TaAu5 (P4/mmm) was studied in DFT-PBEsol, where its calculated Eg equals 0.00 eV.

Within hybrid DFT (HSE06), ZnSe (R3m) is found to have a calculated Eg of 2.46 eV. Experimentally, ZnSe (phase not stated) has a band gap of 2.82 eV (direct, low temperature).